Crystal; Space group; System; Method; Remark; Total (electronic + ionic) dielectric constant
YS2; C2/m; -; DFT-PBEsol; -; 12.0
monoclinic rubidium lead hafnium selenide (Rb2PbHfSe4); P2/m, no. 10; -; DFT-PBEsol; doubtful; 30.2
tetragonal GePtO4; I41md, no. 109; -; DFT-PBEsol; doubtful; 13.5
cubic Cs2SeI6; Fm-3m, no. 225; -; r2SCAN+D3(BJ)-ATM; doubtful; 9.7
Zr4N2O5; I4cm; +1% biaxial strain in the (110) plane; DFT-PBEsol; -; 28.4
monoclinic calcium niobium sulfide (CaNb2S6); C2/m, no. 12; -; DFT-PBEsol; doubtful; 27.1
rhombohedral SrB2PtO6; R-3, no. 148; -; DFT-PBEsol; -; 8.7
tetragonal Li5PO; P4/mmm, no. 123; -; DFT-PBEsol; doubtful; 24.0